Calculated properties

The etch step *AlF + *NH + HF(g) → *AlF-F + *NH-H (HF splitting its H-F bond over AlF and NH) on AlN(10-10), with one F on each top Al and one H on each top N (0.93 nm² cell) was studied in r2SCAN+rVV10, where its slab valence band maximum (VBM) including surface states, relative to vacuum, before reaction equals -8.55 eV, its vacuum-referenced lowest unoccupied eigenvalue of the slab prior to the step equals -3.28 eV and its Δμ_z per cell (TS − initial surface, z pointing out of the surface) equals -0.04 e Å.

Ru2Al3 [I4/mmm] was studied in r2SCAN with spin–orbit coupling + Boltzmann transport (remark: the same calculation in r2SCAN missed its lab check), where its ρ_a(295 K), phonon-limited equals 6.63 micro-ohm cm, its phonon-limited electrical resistivity along c at 295 K equals 22.6 micro-ohm cm and its average electrical resistivity over crystal directions at 295 K, phonon scattering only equals 8.67 micro-ohm cm.

An O atom (bonded to 3 In and 1 Zn; 3.90 Å from the defect) at an O vacancy (charge +2; the missing O was bonded to 2 In, 1 Ga and 1 Zn; nearest metals Zn at 1.9 Å, Ga at 2.0 Å, In at 2.3 Å, In at 3.1 Å and In at 3.6 Å) in reduced-density amorphous InGaZnO4 (ρ = 5.24 g cm⁻³) was studied in LAK on r2SCAN geometries (remark: such values missed their lab check; a learned potential made the glass; includes a lasting rearrangement of the glass), where its nuclear quadrupole coupling constant C_Q of ¹⁷O equals 2.15 MHz.

Within r2SCAN+rVV10, the reaction C6H13* → C6H12 + H* at a full inhibitor layer of hexanethiol (bound by HexSH → C6H13* + S* + ½ H2; 2.6 per nm²) on Mo (110), bare (1.54 nm² of surface per supercell) is found to have a Bader net atomic charge of the reacting H at the saddle point of -0.24 e.